Simulation summary

Q: What does r2SCAN with semicore states give for an O atom (bonded to 1 In, 1 Ga and 1 Zn at 1.82 to 2.13 Å) (the lower in coupling of 2 such) in reduced-density amorphous InGaZnO₄ (ρ = 4.75 g cm⁻³) (melt-quench model no. 2, without defects) (remark: such values missed their lab check; a learned potential made the glass)?
A: The ¹⁷O NMR quadrupolar coupling parameter C_Q is 5.26 MHz.